Calculated properties

Task: estimate the LDA result for Pt8Bi2Te [P4/mmm] (at 1.5 GPa).
Answer: density of states N(E) averaged over approximately E_F ± 0.4 eV 0.427 states/eV per atom